First-principles data

Compound  System  Theory  Remark  Result
DB_In (back bonds to 2 P + 1 O) near the Al₂O₃/InP interface on the In-terminated (001) face of InP  0.4 Å into the InP from interface 2, the lower cation-terminated (001) face of InP against Al2O3, total charge 0, reaction: In• + NH3 → In-NH2 + H  r2SCAN+rVV10  one path at one site in one model; the released atom ends up bonded, not free; not checked against measurements  reverse activation energy 0.73 eV
oxygen vacancy in amorphous indium–gallium–tin oxide (In:Ga:Sn atomic ratio 4:1:1)  mean over 4 sites with 3 In around the O site, Fermi level at the conduction band minimum, against ½O2  HSE06 hybrid DFT  a learned potential made the glass; not checked against measurements; some of its traps are shallow in r2SCAN, and may ionise in a larger cell  formation energy in charge state 0 3.40 eV